DFT results

With r2SCAN meta-GGA, we obtain for an O atom (bonded to 2 In, 1 Ga and 1 Zn; 2.66 Å from the defect) at an O vacancy (charge +2; the missing O was bonded to 3 In and 1 Ga; nearest metals In at 2.0 Å, Ga at 2.2 Å, In at 2.4 Å, In at 2.8 Å and Zn at 3.5 Å) in amorphous InGaZnO4 of low density (4.75 g/cm³) (remark: such values missed their lab check; a learned potential made the glass) a ¹⁷O NMR quadrupolar coupling parameter C_Q of -1.74 MHz and an asymmetry parameter η of the electric field gradient tensor of 0.83.

With r2SCAN meta-GGA, we obtain for an O atom (bonded to 2 In and 1 Zn; 2.84 Å from the defect) at interstitial H (charge -1; as H on metal; nearest metals In at 1.8 Å, In at 1.9 Å, Ga at 3.1 Å, Ga at 3.3 Å and In at 3.3 Å) in amorphous mixed oxide of indium, gallium and zinc in the atomic proportions 10:1:1 (remark: such values missed their lab check; a learned potential made the glass; usually not the lowest form at this charge; includes a lasting rearrangement of the glass) a ¹⁷O NMR quadrupolar coupling parameter C_Q of 5.27 MHz and an asymmetry parameter η of the electric field gradient tensor of 0.07.

With LAK on r2SCAN geometries, we obtain for an O atom (bonded to 1 In and 2 Zn; 2.55 Å from the defect) at interstitial H (charge +1; as a hydroxyl; nearest metals Zn at 2.4 Å, Zn at 2.5 Å, In at 2.8 Å, Ga at 3.0 Å and In at 3.1 Å) in amorphous mixed oxide of indium, gallium and zinc in the atomic proportions 2:1:2 (remark: such values missed their lab check; a learned potential made the glass; the sign means little, as η is near 1) a ¹⁷O NMR quadrupolar coupling parameter C_Q of -3.07 MHz.

With LAK on r2SCAN geometries, we obtain for an O atom (bonded to 2 In and 2 Zn at 1.98 to 2.34 Å) in amorphous In-Zn-O with In:Zn = 5:1 (quenched, defect-free, sample ID 1) (remark: such values missed their lab check; a learned potential made the glass) a ¹⁷O NMR quadrupolar coupling parameter C_Q of 2.66 MHz.